Within r2SCANh, YGa7Al24N32 (Cm) is found to have a volume per atom of 10.8 Å³ per atom. Ca8HgZnFe6Si16O48 (C2) was studied in r2SCAN+U, where its volume per atom equals 11.4 Å³ per atom.